Simulation summary

Pb1 Se1 (Fm$\bar{3}$m), decohesion between adjacent (100) planes, cleaved between atomic layers 3.09 Å apart, each surface terminated by both Pb and Se by r2SCAN -> rigid decohesion energy at an opening of 1.4 Å 0.461 J/m², rigid decohesion energy at an opening of 1.9 Å 0.534 J/m², rigid decohesion energy at an opening of 2.6 Å 0.579 J/m², rigid decohesion energy at an opening of 3.6 Å 0.599 J/m², ideal work of separation (rigid, fully separated) 0.603 J/m²
gaseous CF3OCF3, name: bis(trifluoromethyl) ether by binary-encounter-Bethe (BEB) theory on G0W0 levels//ωB97X-D3(BJ) (remark: not checked against measurements) -> electron ionization (EI) cross-section peak energy 122 eV